| formula | space group | case | functional | remark | result | experiment |
|---|---|---|---|---|---|---|
| Pb3AsPO8 | R3m, #160 | under 4 GPa pressure | r²SCAN | - | calculated band gap Eg 3.8 eV | - |
| Na4SiCO6 | C2, #5 | under 8 GPa pressure | SevenNet-l3i5 (machine-learned potential) | - | volume per atom 12 Å³/atom | - |
| TiS2 | Pca21 | - | GGA-PBE | - | harmonic mean of the directional hole effective masses 0.443 mₑ | - |
| Al4TeSe2S | - | atomically thin sheet, uniaxial strain of +2% in the sheet plane, transverse to the shortest primitive vector | PBEsol+D3 | doubtful | conduction band minimum below the vacuum level 3.9 eV | - |
| Cd5MgS5Se | P3m1, #156 | - | LDA | - | calculated band gap Eg 0.8 eV | - |
| Hf3SiNb2N6 | P-3m1 | +0.5% uniaxial strain along [11-20] | GGA-PBEsol | - | density of electronic states g(E) within roughly 0.4 eV on either side of the Fermi level 0.334 states/eV per atom; energy relative to the unstrained structure 0.212 meV per atom; uniaxial normal stress (compression negative) 1.339 GPa | - |
| SbNbP2I2 | P-6m2, #187 | - | PBE+D3(BJ) | - | density of electronic states g(E) within roughly 0.2 eV on either side of the Fermi level 0.668 states/eV per atom | - |
| GeBi4Te7 | P-3m1, #164 | - | LDA | - | calculated minimum direct band gap 0.335 eV | band gap 0.21 eV (electrical resistivity) |